triclinic C₁₄H₁₄N₄O₄ in P1̄, triclinic
functional: HSE06+D3(BJ)
calculated band gap: 3.15 eV

rhombohedral ScCr₂AlO₆ in R3, rhombohedral
functional: CHGNet 0.3.0 (machine-learned potential)
lowest optical phonon at the zone centre (negative if imaginary): 182.5 cm⁻¹

tetragonal Ni₄AuSn₅ in P4/mmm, tetragonal
functional: BEEF-vdW
calculated band gap: 0.00 eV

hexagonal Mn₃GeSn₂ in P6/mmm, hexagonal, ↑↓↑↓ spin stacking of (0001) planes
functional: DFT-r2SCAN
lattice constant a: 5.213 Å
lattice constant c: 4.655 Å
density: 7.197 g/cm³
mean distance to the nearest neighbour: 2.662 Å

LuOs2Ge2 in I4/mmm
functional: MACE-MPA-0 (machine-learned potential)
elastic constant C44: 25.21 GPa
Poisson's ratio (Hill average): 0.380
longitudinal speed of sound in a polycrystal: 4.082 km/s
transverse speed of sound in a polycrystal: 1.793 km/s
elastic Debye temperature: 231.1 K

orthorhombic C₂N₂O₂Se in Pnma, orthorhombic, external pressure of 1 GPa
functional: rVV10
remark: doubtful
hole mass (harmonic mean over directions): 3.605 m_e

orthorhombic GeTe in Pmma, orthorhombic
functional: mBEEF
reflectance at 589 nm: 26.36 %
refractive index at 589 nm: 3.063
extinction coefficient at 589 nm: 0.359
refractive index at 193 nm: 1.083
extinction coefficient at 193 nm: 1.947
experimental value: GeTe (distorted rock-salt, R3m): refractive index = 6 (electronic part, low-frequency (long-wavelength) limit)

monoclinic H₈Mn₃P₂O₁₂ in P2₁/c, monoclinic
functional: DFT-r2SCAN
remark: not the ground state
net moment: 0.60 μB/atom